Formula  Space group  Case  Theory  Remark  Result  lab value
NaCl-type YbS  -  -  DFT (PBE)  -  mean electronic relative permittivity 5.178; long-wavelength refractive index (mean over directions) 2.276; birefringence (extraordinary less ordinary index) 0.000  -
RbCl  Fm-3m  on the lattice of KCl  DFT (PBEsol)  -  mean electronic relative permittivity 2.570; long-wavelength refractive index (mean over directions) 1.603; birefringence (extraordinary less ordinary index) 0.000  unstrained RbCl (Fm-3m): electronic permittivity = 2.19; unstrained RbCl (β, Fm-3m): refractive index = 1.493 (at 589 nm)
wurtzite ZnO  P63mc  -  DFT (PBE)  doubtful  mean electronic relative permittivity 5.104  electronic permittivity = 3.73 (wurtzite, 300 K, square of refractive index)
ZrSiC2  P3m1  +0.8% biaxial strain in the (0001) plane  DFT (PBEsol)  doubtful  mean electronic relative permittivity 15.31; long-wavelength refractive index (mean over directions) 3.913  -
Ga2ScN3  P63mc  -  AM05  -  mean electronic relative permittivity 6.422; long-wavelength refractive index (mean over directions) 2.534; birefringence (extraordinary less ordinary index) -0.022  -
2H-WSe2  P63/mmc  +2.4% biaxial strain in the (0001) plane, other dimensions held  PBE+D3(BJ)  doubtful  mean electronic relative permittivity 13.13  -
ordered Al0.5Ga0.5As  P-4m2  -0.8% biaxial strain in the (001) plane  DFT (PBEsol)  doubtful  mean electronic relative permittivity 11.60; long-wavelength refractive index (mean over directions) 3.405  -
ZnTe  -  -  DFT (PBE)  doubtful  mean electronic relative permittivity 9.063  electronic permittivity = 7.28 (sphalerite)